We ran GW (G0W0 from r²SCAN) on ordered Mg₀.₅Hg₀.₅S [R3̄m, no. 166] and found that its theoretical band gap is 3.11 eV.
When ordered Sn₀.₅Ge₀.₅ [Pmna, no. 53] (+2% uniaxial strain along [010], other dimensions held) is calculated with DFT (r2SCAN), the theoretical band gap is 0.00 eV.
We ran HISS on Ag1 Au1 Te1 Y2 [P6̄m2, no. 187] (at 3 GPa) and found that its theoretical band gap is 0.00 eV.
When Ba1 Mg2 Sb4 Sr3 [Cm, no. 8] is calculated with HISS, the theoretical band gap is 1.61 eV.